Compound  System  Method  Total (electronic + ionic) dielectric constant
scheelite-type ScVO4  (001) plane strained biaxially by +1.5%  r2SCAN+D3(BJ)  23.3